the reaction RuO3* → RuO2* + O* on Ru(0001) precovered with 7.9 CO per nm², 1.02 nm² cell; harmonic transition-state theory on RPBE//rev-vdW-DF2; log10(k1/s⁻¹), forward step, T = 200 °C: 13.0; log10(k1/s⁻¹), forward step, T = 300 °C: 13.1; log10(k1/s⁻¹), forward step, T = 400 °C: 13.1; base-10 logarithm of the per-site reverse rate constant in s⁻¹ at 300 °C and unit coverages: 8.2
reaction CHCHCHCHCH* + O* → CHCHCHCHC* + OH* on the Rh(111) surface; harmonic transition-state theory on RPBE//rev-vdW-DF2; log10(kf/s⁻¹) at 200 °C, per site at unit coverages: 0.3; log10(kf/s⁻¹) at 300 °C, per site at unit coverages: 2.6; log10(kf/s⁻¹) at 400 °C, per site at unit coverages: 4.2; base-10 logarithm of the per-site reverse rate constant in s⁻¹ at 300 °C and unit coverages: 2.9
formation of CH2CHCHC* and an adsorbed hydrogen atom from CH3CHCHC* on silicon-terminated C49-type TiSi2(021) (Miller indices for a < c < b); harmonic transition-state theory on RPBE//rev-vdW-DF2; log10(k1/s⁻¹), forward step, T = 200 °C: 0.4; log10(k1/s⁻¹), forward step, T = 300 °C: 2.6; log10(k1/s⁻¹), forward step, T = 400 °C: 4.2; base-10 logarithm of the per-site reverse rate constant in s⁻¹ at 300 °C and unit coverages: 4.5
COH(ads) → CO(ads) + H(ads) on Al-terminated θ-phase CuAl2(001); harmonic transition-state theory on rev-vdW-DF2 (remark: this method missed its lab check on barriers); log10(k1/s⁻¹), forward step, T = 200 °C: 4.1; log10(k1/s⁻¹), forward step, T = 300 °C: 5.5; log10(k1/s⁻¹), forward step, T = 400 °C: 6.5; base-10 logarithm of the per-site reverse rate constant in s⁻¹ at 300 °C and unit coverages: 3.1